A surface Mo atom (bonded to 10 Mo, and to Cl of the adsorbate; level with the adsorbate-free surface's top heavy atom; one of 3 alike) beside adsorbed atomic Cl on clean Mo(110) (θ = 0.89 nm⁻²) was studied in r2SCAN on r2SCAN+rVV10 geometries, where its Bader effective charge of molybdenum in the ground state equals 0.11 e and its Mo Bader charge (core-hole state, incl. hole charge) equals -0.31 e.